SiO2: α-quartz with 1 B, 1 Na and 1 H added, and 1 O removed, in charge state +2, structure ffbf5c; PBEsol; energy from the start -3.34 eV
trigonal lithium hexafluorotitanate (P-31m, no. 162), (10-10) surface plane, against: InP; r²SCAN+rVV10; ionisation energy by the slab's functional 9.01 eV; electron affinity by the slab's functional 3.78 eV
orthorhombic Mn<sub>4</sub>CoSb<sub>4</sub> (Pmm2, no. 25); r2SCAN; formation energy -0.15 eV per atom
delafossite copper aluminum oxide (R-3m, no. 166), (0001) surface plane; r2SCAN; ionisation energy by the slab's functional 3.59 eV; electron affinity by the slab's functional 1.35 eV
trigonal Si<sub>2</sub>O(BO<sub>3</sub>)<sub>2</sub> (P-3, no. 147); r2SCAN; density 2.28 g/cm³; energy above competing phases 34 meV/atom; cohesive energy 6.55 eV/atom
Si: the Si(001) surface with 2 F and 1 Si added, structure 648328; PBEsol; energy from the start -3.01 eV
CaMn4Al8H (I4/mmm); r2SCAN; volume 14.6 Å³ per atom
rhombohedral sodium bismuthate (R3c, no. 161); r²SCAN+U; magnetic moment 0.00 μB per atom
MgO: MgO with 1 B, 1 C and 1 H added, and 1 O removed, in charge state +2, structure 836b02; PBEsol; energy from the start 3.25 eV
cubic Mg<sub>4</sub>Rh<sub>7</sub>P<sub>6</sub> (Im-3m, no. 229); PBEsol; density 6.99 g/cm³; states at Fermi level 0.28 per eV per atom
monoclinic Zn<sub>4</sub>SiTe<sub>6</sub> (P2<sub>1</sub>, no. 4); HSE06; calculated least direct gap 1.89 eV
Σ5(100) twist GB in Ni with co-segregated Si and Ta; PBE; boundary energy 0.553 J/m²; segregation energy -0.534 eV per solute; embrittling potency -0.116 eV per solute
fcc La (Fm-3m), (100) surface; PBE; work function 2.77 eV; vs experiment: La (P63/mmc): work function 3.3 eV (thermal work function)
rhombohedral LuSF (R-3m, no. 166); r²SCAN, with faces that a learned potential relaxed and DFT didn't; formation energy of a 5 nm particle, from slabs that a learned potential relaxed and DFT didn't -3.101 eV per atom
ZrRe2BC (Cmcm); the learned potential PET-MAD, at its own relaxed structure and not DFT's; volume in a learned potential, at its own relaxed structure 12.53 Å³ per atom; formation energy in a learned potential, at its own relaxed structures -0.491 eV per atom; energy above rivals in a learned potential, at its own relaxed structures 81 meV per atom
C15 Au<sub>2</sub>Bi; r²SCAN+rVV10; density 15.77 g/cm³; energy above competing phases 13 meV/atom; cohesive energy 3.38 eV/atom; states at Fermi level 0.21 per eV per atom; vs experiment: density 15.7 g/cm³ (maldonite, calculated from X-ray cell)